crystal, symmetry, system, functional, result
Mn2SnS4, "Cmmm, no. 65", -2.4% (001) biaxial strain, WC, highest spin magnetic moment among all atomic sites 4.179 Bohr magnetons
Ba3ZrTi2O9, "Pmm2, no. 25", -, r2SCAN meta-GGA, CBM effective mass 0.82 mₑ
AuInO2, R-3m, -2% uniaxial strain along [11-20], DFT (PBEsol), density of states within about 0.2 eV of the Fermi energy 0.156 states/eV per atom; mean magnitude of the group velocity on the Fermi surface 2.041 10⁵ m/s; strain energy 2.469 meV atom⁻¹; σ_uniaxial (tensile > 0) -2.491 GPa
Ge-IV, -, -, r2SCAN meta-GGA, density of states within about 0.2 eV of the Fermi energy 0.132 states/eV per atom
Ga5AlN4P2, P3m1, -4.5% biaxial strain in the (0001) plane, DFT (PBE), calculated band gap 0.00 eV
HfVSe4, "Pc, no. 7", -, r2SCAN meta-GGA, net magnetization 0.17 μ_B/atom
ordered Zr0.5Ti0.5O2, "Cmmm, no. 65", -, DFT-LDA, average volume per atom 11.3 Å³/atom
Si6C5Ge, "Cm, no. 8", pressurized to 12 GPa, PET-OMAD-S (machine-learned potential), average volume per atom 11.1 Å³/atom